Simulation summary

crystal  case  method  Wiberg bond index (WBI) for the Nb-O bond to the departing group
intermediate species in Nb–O bond rupture via F⁻ attack on NbO(OH)2-ONbO(OH)2 (a molecular model of Nb2O5) in aqueous medium  3 further explicit waters, etchant at 1 mol/L, a path on which the metal first binds the new group; at this point: with the bond whole and a new group other than water on the metal  ωB97M-V/SMD//B3LYP-D4  0.76